When CrZnF$_5$ (space group C2/c) is calculated with r2SCAN+U, the theoretical energy gap is 3.02 eV.
When TaVO5 (space group Pnma) is calculated with DFT-HSE06, the theoretical energy gap is 3.55 eV.
We ran DFT-r2SCAN on Ba$_8$Sb$_4$O$_{17}$ (space group Cm) and found that its theoretical energy gap is 2.43 eV.
When Bi$_2$Ca$_4$O (space group I4/mmm) (start: HSE06) is calculated with G₀W₀@HSE06 with spin-orbit coupling, the theoretical energy gap is 1.52 eV.
When Ga$_2$CuAsTe$_2$ (space group I$\bar{4}$m2) is calculated with DFT-HSE06, the theoretical energy gap is 0.87 eV.
When RuInBa$_2$O$_6$ (space group P$\bar{3}$m1) is calculated with DFT-HSE06, the theoretical energy gap is 2.56 eV.
When orthorhombic SrTeS3 (space group Pna21, No. 33) is calculated with DFT-HSE06, the theoretical energy gap is 2.22 eV.
When AuK$_3$Ge$_4$ (space group Pmmn) is calculated with DFT-HSE06, the theoretical energy gap is 1.19 eV.
We ran DFT-r2SCAN on WTi$_3$ (space group P2$_1$/m) and found that its theoretical energy gap is 0.00 eV.
We ran DFT-HSE06 on LiC$_5$H$_3$O$_4$N$_2$·H$_2$O (space group P1) and found that its theoretical energy gap is 4.19 eV.
We ran DFT-HSE06 on huntite CaMg$_3$C$_4$O$_{12}$ and found that its theoretical energy gap is 7.03 eV.
When VCr2C2 (space group Cmcm) is calculated with DFT-r2SCAN, the theoretical energy gap is 0.00 eV.
We ran DFT-HSE06 on Mg2ZnSe2S (space group Cmc21) and found that its theoretical energy gap is 3.54 eV.
We ran DFT-HSE06 on KReO4 (space group P21/c) and found that its theoretical energy gap is 5.91 eV.
When Ca$_3$Si$_8$P$_{14}$ (space group P2$_1$/c) is calculated with DFT-HSE06, the theoretical energy gap is 1.52 eV.
We ran DFT-HSE06 on RuZnLaBaO$_6$ (space group P1) and found that its theoretical energy gap is 2.65 eV.